First-principles data

Within PBEsol on HSE06 geometries, a complex of tin substituting for gallium and nitrogen substituting for arsenic in GaAs (charge 0, spin 1/2, about C3v symmetry, nucleus: As with 3 Ga at 2.45 to 2.46 Å and 1 Sn at 2.67 Å, 4.31 Å from the atom with the most spin, mean of 3 alike) (remark: a mean over unlike nuclei or directions) is found to have a CQ(⁷⁵As) of 51.7 MHz and a Voronoi atomic spin population ρ of 0.071 electrons.